Simulation summary

- calcium ruthenium oxide Ca2Ru3O8 (#1), point defect N_O (site 7 of 8), 1 out of 16: SevenNet-0 (machine-learned potential) substitution energy 2.64 eV
- intermetallic Pd2Bi (#189), point defect Ni_Pd (13-fold site), 1 out of 18: GGA-PBEsol substitution energy 0.97 eV
- magnesium cadmium telluride MgCd2Te3 (#156), point defect Sb_Te (site 5 of 6), 1 out of 18: MS1 (remark: doubtful: it includes the strain energy of another functional's geometry) substitution energy 2.37 eV
- Li2NiO6I (R3), Pt substituting for Ni, 1 in 4: r²SCAN (remark: doubtful) substitution energy -0.54 eV
- silver(III) oxide (#43), point defect Bi_Ag, 1 out of 12: GGA-PBEsol substitution energy -2.54 eV
- barium nickelate (#186), point defect Mo_Ni, 1 out of 6: r²SCAN (remark: doubtful) substitution energy -4.08 eV
- Ta2Ru (P-3m1), Pt substituting for Ru, 1 in 12: GGA-PBEsol substitution energy 0.26 eV
- stephanite (Ag5SbS4), point defect Mg_Sb, 1 out of 4: PET-OMAD-S (machine-learned potential) substitution energy -1.15 eV
- Ga3Al4P2As5 (R3m), Ge substituting for As (site 1 of 5), 1 in 15: GGA-PBEsol substitution energy 1.19 eV
- Ba3Cr2S6 (R-3c), Cs substituting for Ba, 1 in 12: GGA-PBEsol (remark: not the ground state) substitution energy 2.60 eV
- c-Zr3N4 (I-43d), Sn substituting for Zr, 1 in 12: HSE substitution energy 5.94 eV
- Au2InSn3 (P-6m2), Zn substituting for Sn (site 4 of 4), 1 in 18: GGA-PBEsol (remark: doubtful) substitution energy 0.50 eV